Compound; Case; Theory; Remark; Harmonic wavenumber [1/cm]
low-cristobalite SiO2(101) (single-silanol coverage: 4.9 nm⁻²); "band of the Hf-O stretch of OH bonded to Hf (mixed with the bend of OH bonded to Hf; the 2nd highest in wavenumber of 3 such; one mode per cell) at the reacting site before the step Hf-O-H* + HfCl4 → Hf-O-HfCl3* + HCl (earlier: HfCl4 binds at O-H and loses Cl as HCl, then H2O replaces the grafted group's Cl with OH, releasing HCl (three times)), 1.6 nm² per periodic cell"; GGA-PBEsol; "such values missed their lab check in r2SCAN+rVV10; less sure, as it couples to atoms that were held"; 618